First-principles data

hybrid DFT (HSE06) gives a defect pair of a Nb dopant on a Hf site and a C dopant on an O site (NbHf–CO) in m-HfO₂ (charge 0, spin 1/2, on the O site with 4 Hf at a mean 2.20 Å, about C1 symmetry, nucleus: Nb with 6 O at 1.95 to 2.30 Å and 1 C at 2.00 Å, part of the defect, 2.0 Å from the atom with the most spin) (remark: not checked against measurements; this charge is never the stable one) a ⁹³Nb quadrupole coupling constant e²Qq/h of 99.6 MHz and a quadrupole asymmetry parameter of 0.67.